Computed values

* tetragonal Cs<sub>2</sub>MgO<sub>4</sub>C<sub>4</sub>N<sub>4</sub> (I-42m, tetragonal): r2SCAN meta-GGA magnetization M 0.00 Bohr magnetons per atom
* SrB2S4 (R-3): r2SCAN meta-GGA magnetization M 0.00 Bohr magnetons per atom
* orthorhombic Sc<sub>8</sub>NaK<sub>7</sub>Cl<sub>16</sub>F<sub>16</sub> (Fmm2, orthorhombic): r2SCAN meta-GGA magnetization M 0.00 Bohr magnetons per atom
* 2M-tungsten(IV) sulfide (C2/m, monoclinic): r²SCAN+D4 magnetization M 0.00 Bohr magnetons per atom
* monoclinic Pb<sub>7</sub>AgI<sub>16</sub> (C2/m, monoclinic): rev-vdW-DF2 (remark: the magnetic order is undecided) magnetization M 0.04 Bohr magnetons per atom
* orthorhombic HfSi<sub>3</sub> (Cmmm, orthorhombic): r2SCAN meta-GGA magnetization M 0.00 Bohr magnetons per atom
* CaNd2Pd2 (C2/m): r2SCAN meta-GGA (remark: 4f moments left out) magnetization M 0.00 Bohr magnetons per atom
* rhombohedral LuRbO<sub>2</sub> (R-3m, rhombohedral): r2SCAN meta-GGA magnetization M 0.00 Bohr magnetons per atom